Calculated properties

Formula	Space group	System	Functional	Remark	Result	experiment
Ta3NbC	P-1	-	DFT-PBEsol	-	density of states within about 0.4 eV of the Fermi energy 0.643 states/eV per atom	-
NaBa3RuO6	R-3c	substitutional Fe impurity at the Ru site, 1 of 4 replaced	DD-r2SCANH	not the ground state	theoretical largest gap near E_F 2.991 eV; theoretical energy separation between the highest filled and lowest empty states 2.991 eV; total magnetic moment per cell 12 μB; max. atomic spin moment m_s 2.991 μB	-
Hf2In5(100) surface	P4/mbm	t_film = 10.2 Å	DFT-PBEsol	-	surface energy σ 1.31 J/m^2	-
NaMoF6(001) surface	Fm-3m	t_film = 12.6 Å	DFT-HSE06	-	net spin moment 0.12 μ_B/atom	-
Al2PSb	I-42d	-	HSE12	-	theoretical E_g 2.01 eV	-
SrCuO4(001) surface	P-1	t_film = 6.1 Å	LDA+U	doubtful: it includes the strain energy of another functional's geometry	surface energy σ 0.88 J/m^2	-
Cs2NaTiCl6	-	(110)-oriented film, roughly 11 angstroms thick	DFT-HSE06	doubtful	electron affinity 3.74 eV	-
N2S3Cl2	P21	sheet, 3 layers	r2SCAN+D3(BJ)	-	cleavage energy E_cl 0.29 J/m^2	-
HfZr2Se3Te3	P3m1	neutral vacancy on the Zr sublattice (next to 3 Se and 3 Te), 36-atom supercell, referenced to the pure elements	optB88-vdW	doubtful: it includes the strain energy of another functional's geometry	formation energy 4.88 eV	-
delta′-dititanium nitride	-	-	MS1	-	density of states within about 0.4 eV of the Fermi energy 0.448 states/eV per atom	-
CrAlSe3	P21/m	2D form, layer count 2	revTPSS	-	electron affinity 4.72 eV	-
Y3Ta6ON11	Cm	middle impurity pair	DFT-r2SCAN	doubtful: the reference from which the result counts may be unsound	pair association energy (negative favors association) 0.022 eV	-
GaTeSiAs	P3m1	-	SevenNet-0+D3(BJ) (machine-learned potential)	doubtful: it relaxed to a cell whose proportions differ from the given one's by over 8%	elastic stiffness constant C44 4.88 GPa; isotropic Poisson ratio (VRH) 0.362	-
RuGa2	Fddd	(001) surface, 10.8 Å film	r2SCAN+D3(BJ)-ATM	-	theoretical E_g 0.00 eV	bulk RuGa2 (Fddd): optical gap = 0.85 eV (300 K, direct)
double perovskite Sr2LuBiO6(010) surface	-	t_film = 11.9 Å	DFT-r2SCAN	-	ionization potential (IP) 5.76 eV	-
aluminum niobate	C2/c	-	DFT-HSE06	-	theoretical E_g 4.31 eV	-
ZB indium arsenide	-	neutral vacancy on the In sublattice, 32-atom simulation cell	DFT-HSE06	-	total magnetic moment per cell 3 μB; max. atomic spin moment m_s 0.223 μB	-
Fe2Co3Ge(10-10) surface	P-3m1	t_film = 10.3 Å	r2SCAN+rVV10	doubtful: it includes the strain energy of another functional's geometry	surface energy σ 2.75 J/m^2	-
TiTaSi	P4/nmm	-	PET-MAD-S 1.6 (machine-learned potential)	-	bulk modulus K 153 GPa	-
Zr3IrN	Cmcm	neutral Zr vacancy (15-fold site), 30-atom cell	HSEsol	-	density of states within about 0.4 eV of the Fermi energy 0.459 states/eV per atom	-
Cs2K2Na4TeSe3	Pm	-	B1WC	doubtful: it includes the strain energy of another functional's geometry	mixing energy relative to CsKNa2Te2 and CsKNa2Se2 in the P21/m structure 10.69 meV/atom	-
VCoSi(11-20) surface	P63mc	t_film = 7.7 Å	r2SCAN-L	doubtful: it includes the strain energy of another functional's geometry	surface energy σ 2.57 J/m^2	-
MgTiPd14	P4/mmm	neutral Mg-on-Pd antisite (site 2 of 5), 32-atom cell, from the pure elements	WC	doubtful: it includes the strain energy of another functional's geometry	formation energy -1.96 eV	-
Li2TeCl6	P-31m	2D form, layer count 3	r2SCAN+D3(BJ)	-	ionization potential (IP) 7.46 eV	-